| Compound | Space group | System | Method | Remark | Result |
|---|---|---|---|---|---|
| bulk In$_{2}$O$_{3}$ crystal | Ia-3 | etch reaction 1/2 In2O3(s) + 3 HCl(g) + DME(g) → InCl3(DME)(g) + 1.5 H2O(g) (DME = 1,2-dimethoxyethane) | r2SCAN+rVV10 | the last uptake includes an O atom's return to its site | overall reaction energy per atom removed -1.39 eV |
| reaction Ru(C6H6)(chd)* → Ru(cyclo[CCHCHCHCHCH])(chd)* + H* on Ru(0001) precovered with 7.5 O per nm² | - | 1.59 nm² cell, chd: 1,3-cyclohexadiene | rev-vdW-DF2 | this method missed its lab check on clean surfaces' barriers; the barrier may be too high, as the path starts above the reactants' lowest state; any barrier to entering the layer is left out | energy of the transition state relative to the gas-phase reactant -0.51 eV |
| beta-YAl3 | R-3m | r2SCAN structure | r2SCAN + SOC | - | ballistic conductance per area (across the (0001) plane) 0.404 ×10¹⁵ S/m²; ballistic conductance per area (across the (10-10) plane) 0.377 ×10¹⁵ S/m²; ballistic conductance per area (across the (11-20) plane) 0.383 ×10¹⁵ S/m²; ballistic conductance per area (across the (10-11) plane) 0.385 ×10¹⁵ S/m² |
| subsurface interstitial S under the Mo(110) surface | - | 1.8 S atoms/nm², most stable site 2.15 to 4.3 Å deep | BEEF-vdW on rescaled rev-vdW-DF2 geometries | the same calculation in rev-vdW-DF2 missed its lab check on pure metals; metastable, as a structure with a displaced host atom lies over 1 eV lower | absorption energy (S taken from gaseous H2S minus H2, negative if exothermic) 4.22 eV; energy relative to S on the surface 7.14 eV |
| bare Ge(100) p(2×2) surface with tilted dimers | - | surface Ge atom (bonded to 4 Ge, and to Hf of the adsorbate; 1.7 Å below the adsorbate-free surface's top heavy atom) beside the adsorbed product of the step Hf(NMe2)4 → Hf(NMe2)3* + NMe2*, θ = 0.78 nm⁻² | r2SCAN ΔSCF on r2SCAN+rVV10 geometries | its lab check passed, but had no case like this; a 3p hole stands in for the 3d one; the product may have lower forms | core-level Ge 3d5/2 binding energy (from the vacuum level of the adsorbate-free surface, calibrated to one measured line) 33.73 eV; core-level Ge 3d5/2 binding-energy shift (relative to the substrate's own line) -0.07 eV; initial-state part of the Ge 3d5/2 shift (relative to the substrate's own line) -0.04 eV; final-state (screening) part of the Ge 3d5/2 shift (relative to the substrate's own line) -0.03 eV |
| non-crystalline In–Ga–Zn oxide with [In]:[Ga]:[Zn] = 5:1:3 | - | Zn atom (bonded to 4 O; 2.50 Å from the defect) at interstitial H (charge -1; as H on metal; nearest metals Zn at 1.7 Å, In at 1.7 Å, Zn at 2.5 Å, In at 3.1 Å and In at 3.3 Å) | r2SCAN | such values missed their lab check; a learned potential made the glass; usually not the lowest form at this charge | quadrupole coupling C_Q of ⁶⁷Zn 13.9 MHz; field-gradient asymmetry η 0.46 |
| Ge–Si bond-breaking reaction of the SiGe model cluster Ge(SiH$_{3}$)(OH)$_{2}$-SiH$_{3}$ with HF and HCl in water | - | with 3 extra water molecules treated explicitly, 1 mol L⁻¹ preassembled etchant, via an associative pathway | PBE0-D3(BJ)/SMD//B3LYP-D4 | this method missed its lab check | Gibbs energy of the reactant complex relative to the separated reactants (25 °C) 3.7 kJ/mol; Gibbs energy of the first transition state relative to the separated reactants (Ge-F forms and H transfer, 25 °C) 31.0 kJ/mol; Gibbs energy of the intermediate relative to the separated reactants (adduct, 25 °C) 4.8 kJ/mol; Gibbs energy of the second transition state relative to the separated reactants (Ge-Si breaks and H transfer, 25 °C) 150.2 kJ/mol; Gibbs energy of the product complex relative to the separated reactants (25 °C) -9.4 kJ/mol |
| baddeleyite-type hafnium dioxide | - | $\mathrm{N_{i}}$ center, charge 0, spin 1/2, about C1 symmetry, nucleus: Hf with 7 O at 2.07 to 2.30 Å and 1 N at 2.21 Å, 2.21 Å from the atom with the most spin | DD-PBE0 on HSE06 geometries | - | net spin on the atom (in its Voronoi cell) -0.007 electrons |
| gas-phase dissociative ionization e⁻ + RuMe(CO) → Ru(CO)⁺ + CH3 + 2 e⁻ | - | - | r2SCAN-D4//ωB97X-D3(BJ) | not checked against measurements | thermochemical threshold energy at 0 K 10.06 eV |
| aqueous conversion of [Ga(C2H3O2)2(H2O)4]⁺ (octahedral, singlet, ligand bound by 2 carboxyl O) to [Ga(C2H3O2)2(H2O)3]⁺ (octahedral, singlet, ligand bound by 3 carboxyl O) | - | balanced by liquid water; ligand, in any protonation state: acetate | PBE0-D3(BJ)/SMD//B3LYP-D4 with no outer waters | not checked against measurements | standard Gibbs energy change at 25 °C 6.8 kJ/mol |
| 2L α-In$_{2}$Se$_{3}$ (AbBcA/BaCcB, tetrahedral sides outward) | - | stacking written from the bottom layer up, anion sites capitalized | LDA | not checked against measurements; a layer's own planes slip at some shifts, so it may keep its form only by symmetry | valence band maximum relative to the vacuum above -5.114 eV; conduction band minimum relative to the vacuum above -4.623 eV |
| bare tetragonal W2N(001), of the β-Mo2N type | - | aniline adsorbed, surface cell area 1.46 nm² | transition-state theory on r2SCAN+rVV10 | not checked against measurements; the slab has a lower form | Arrhenius activation energy of molecular desorption (250 °C) 3.53 eV; log10 of the prefactor of molecular desorption in s⁻¹ (250 °C) 19.1; log10 of the rate constant of molecular desorption in s⁻¹ (150 °C) -22.9; log10 of the rate constant of molecular desorption in s⁻¹ (250 °C) -14.8; log10 of the rate constant of molecular desorption in s⁻¹ (350 °C) -9.4; log10 of the rate constant of molecular desorption in s⁻¹ (450 °C) -5.5 |